Calculated properties

When Zr2RuCo3 (#166) is calculated with DFT-LDA (remark: doubtful: it includes the strain energy of another functional's geometry), the formation energy is -0.4 eV per atom.
We ran DFT-LDA on RbNa2Sc3S6 (#8) (remark: doubtful: it includes the strain energy of another functional's geometry) and found that its formation energy is -2.0 eV per atom.